DFT results

With HSE06 hybrid DFT, we obtain for silver copper indium telluride (AgCuIn2Te4) (I-42m, no. 121) a theoretical bandgap energy of 0.68 eV.